Computed values

With r²SCAN+rVV10, we obtain for the reaction BCl* → B* + Cl* (decomposition of an adsorbed fragment; the group's Cl moves to a surface Ge atom that is three or more bonds from its site) bridging neighbouring atoms of two dimers in one row (Ge and Ge) on (001)-(2×1) surface of Si with a Ge surface layer one atom thick, clean away from the reaction site (2.36 nm² simulation cell) (remark: this method missed its lab check on barriers; the surface rearranged as it relaxed) an activation barrier of 1.27 eV and a ΔE‡_rev of 0.36 eV.
With rev-vdW-DF2, we obtain for the BH$_2$F adsorbate on Rh(111) (remark: this method missed its lab check on binding energies; some starts fell apart, so it may be short-lived) a harmonic-oscillator adsorption free energy at 10 Pa, 200 °C of 0.82 eV, a harmonic-oscillator adsorption free energy at 10 Pa, 300 °C of 0.99 eV and a harmonic-oscillator adsorption free energy at 10 Pa, 400 °C of 1.16 eV.
With ωB97M-V//PBE0-D3(BJ), we obtain for gaseous Ag(OtBu) a ground-state multiplicity of 1.
Calculations on bond scission in SiHF$_3$* yielding SiHF$_2$* + F* on hexagonal MoSi$_2$(10$\bar{1}$1) terminated by Si atoms with r²SCAN+rVV10//rev-vdW-DF2 (remark: the same calculation in rev-vdW-DF2 missed its lab check) yield an E$_a$ from the adsorbed reactant of 0.96 eV and a saddle-point energy with respect to the gaseous reactant of 0.69 eV.
With LAK on r²SCAN geometries, we obtain for an O atom (bonded to 3 In and 1 Ga; 3.38 Å from the defect) at interstitial H (charge -1; as H on metal; nearest metals In at 1.8 Å, In at 2.1 Å, Zn at 2.9 Å, In at 3.4 Å and In at 3.5 Å) in low-density amorphous structure of InGaZnO$_4$ at 5.53 grams per cubic centimetre (remark: such values missed their lab check; a learned potential made the glass; usually not the lowest form at this charge) a nuclear quadrupole coupling constant C_Q of ¹⁷O of -2.67 MHz.
With r²SCAN, we obtain for AlN in P6$_3$mc (WZ, (10$\bar{1}$1)[$\bar{1}$2$\bar{1}$0] shear loading, other σ$_{ij}$ = 0) a minimum eigenvalue of the acoustic tensor at 24.5% shear strain of 8.9 GPa.
Calculations on the gas-phase reaction between RhCl(PF3)2 and CH3 yielding Rh(PF3)2 and CH3Cl by abstraction with r²SCAN-D4//ωB97X-D3(BJ) (remark: the same calculation in ωB97M-V missed its lab check on activation energies; the saddle lies below the separated products) yield an activation enthalpy at 298 K relative to the separated reactants on the doublet surface of 22.6 kJ/mol.
Calculations on a neutral O atom on N's site in clean (10$\bar{1}$0) surface of GaN (1.32 nm² simulation cell) with r²SCAN+rVV10 (remark: the reference has a trapped carrier, so it depends on that one's depth) yield an average O-host bond distance d$_{avg}$ (surface atomic layer) of 1.90 Å, an average bond length between O in the second atomic layer and its host neighbors of 2.03 Å, a mean length of the O atom's bonds to the host (in the fourth atomic layer) of 2.02 Å and an average O–host bond length for O in the sixth atomic layer of 2.02 Å.
With r²SCAN on r²SCAN+rVV10 geometries, we obtain for a C atom (bonded to 3 H and C; one of 12 alike) of gaseous tetrakis(tert-butoxo)titanium (Ti(OtBu)4) (isolated molecule) a Bader charge on C in the ground state of 0.03 e, a Bader charge on C in the core-hole state, including the charge of the hole of -1.09 e and a range of initial-state C 1s core-level shifts among like atoms (max − min) of 0.30 eV.
With RPBE//r²SCAN+rVV10, we obtain for the reaction Ga* + 3 F* + CH4(g) → GaF2(CH3)(g) + HF(g) at the added Ga atom (originally bonded to 6 F) on (01$\bar{1}$2) surface of GaF$_3$ with one extra GaF$_3$ unit (in-plane supercell area: 2.01 nm2) (remark: r2SCAN+rVV10 missed its lab check on which materials etch) an overall ΔE per removed atom of 1.44 eV.
Calculations on the reaction Hf(acac)2* + F* + Hacac(g) → Hf(acac)3* + HF(g) at a top Hf atom (originally bonded to already come out onto the surface, 6.3 Å from its site, and has 6 F) on fluorine-terminated m-HfO$_2$($\bar{1}$11) with a F surface density of 18.3 nm⁻² (surface: rebuilt, cell area: 1.31 nm²) with r²SCAN+rVV10 (remark: not checked against measurements; crowded by its periodic images; the surface has many rebuilt forms, and lower ones may exist; the surface is metastable, as it has a lower form) yield a reaction energy of the ligand uptake step of -0.06 eV.
Calculations on the decomposition of surface-bound CH3C(N)(O)N to surface-bound CH3C(N)N and oxygen adatom on Cu(111) with harmonic transition-state theory on RPBE//rev-vdW-DF2 yield a log10 k$_f$(200 °C) in s⁻¹ of 11.1, a log10 k$_f$(300 °C) in s⁻¹ of 11.4, a log10 k$_f$(400 °C) in s⁻¹ of 11.7 and a log10 of the reverse rate constant in s⁻¹ at 300 °C, per site at unit coverages of 0.0.